Simulation summary

ordered ZrS0.5Se1.5 in C2 by MACE-MPA-0 (machine-learned potential) -> lowest optical phonon at the zone centre (negative if imaginary) 28.68 cm⁻¹
α-quartz SiO2 in P3221, +2% uniaxial strain along [0001] by DFT-PBEsol -> lowest optical phonon at the zone centre (negative if imaginary) 113.7 cm⁻¹, mean electronic relative permittivity 2.459; vs lab value: unstrained SiO2 (α-quartz, P3121): electronic permittivity 2.4
CuNiRu in I4mm by MACE-MPA-0 (machine-learned potential) -> lowest optical phonon at the zone centre (negative if imaginary) 137.3 cm⁻¹
Sn2Ag3Au3 in Pmm2 by MACE-MPA-0 (machine-learned potential) -> lowest optical phonon at the zone centre (negative if imaginary) 34.45 cm⁻¹
Al2PSb in R3m, -0.5% biaxial strain in the (10-10) plane by PET-OMAD-S (machine-learned potential) -> lowest optical phonon at the zone centre (negative if imaginary) 69.36 cm⁻¹
Ba2PbNb3O9 in P4/mmm by SevenNet-0 (machine-learned potential) -> lowest optical phonon at the zone centre (negative if imaginary) -30.31 cm⁻¹
RbSbF6 in R-3, on the lattice of RbAsF6 by DFT-r2SCAN -> lowest optical phonon at the zone centre (negative if imaginary) 92.95 cm⁻¹, mean electronic relative permittivity 2.085, long-wavelength refractive index (mean over directions) 1.444, birefringence (extraordinary less ordinary index) 0.014
ordered GaSe0.5S0.5, 2D slab, in-plane strain: +4%, biaxial by DFT-PBE -> lowest optical phonon at the zone centre (negative if imaginary) 60.28 cm⁻¹